DFT results

Task: estimate the WC result for Pb2ZnWO6 [I4/m] (at 12 GPa).
Answer: calculated minimum direct band gap 2.438 eV

Task: estimate the HSE06 result for K2TeCl4Br2 [I4/mmm, No. 139].
Answer: calculated minimum direct band gap 3.291 eV

Task: estimate the HSE06 result for ordered In0.75Ga0.25P0.25As0.75 [Cm, No. 8] (-2% isotropic strain within the (001) plane).
Answer: calculated minimum direct band gap 0.691 eV

Q: What does HSE06 give for cubic perovskite SrSiO3 (-1% isotropic strain within the (001) plane)?
A: The calculated minimum direct band gap is 5.606 eV, the energy difference ΔE with respect to the unstrained lattice is 2.477 meV/atom and the average in-plane normal stress (+ tensile, − compressive) is -3.844 GPa.

Q: What does HSE06 give for ordered Mg0.25Cd0.25Hg0.5Se [I-42m, No. 121] (+1% isotropic strain within the (110) plane)?
A: The calculated minimum direct band gap is 1.028 eV, the energy difference ΔE with respect to the unstrained lattice is 1.320 meV/atom and the average in-plane normal stress (+ tensile, − compressive) is 0.788 GPa.

Experiment gives Kr (solid, Fm-3m) a band gap of 11.61 eV.
Q: What does vdW-DF3-opt1 give for Kr [Fm-3m, No. 225]?
A: The calculated minimum direct band gap is 7.054 eV.

Task: estimate the r2SCAN0 result for LuYbLi2F8 [I-4, No. 82] (remark: 4f levels left out).
Answer: calculated minimum direct band gap 11.48 eV

Task: estimate the DD-RSH-CAM result for ordered CuGaS1.5Te0.5 [C2, No. 5].
Answer: calculated minimum direct band gap 2.015 eV

Task: estimate the SCAN result for PbC2O4 [C2/c] (+1.6% biaxial strain in the (010) plane).
Answer: calculated minimum direct band gap 3.311 eV

Q: What does B3PW91 give for SnAg2SSe2 [Cmc2_1, No. 36]?
A: The calculated minimum direct band gap is 1.289 eV.

Task: estimate the r2SCAN+D3(BJ) result for TlAgNaPO4 [I-4, No. 82] (at the lattice parameters of KNaTlPO4).
Answer: calculated minimum direct band gap 2.886 eV

Q: What does sX-LDA give for WGeO4 [Pnna, No. 52]?
A: The calculated minimum direct band gap is 1.536 eV.